Calculated properties

| Compound | Symmetry | Theory | Incompressibility [GPa] |
|---|---|---|---|
| CuIn24As7Se48 | P1 | r2SCAN+rVV10 | 28 |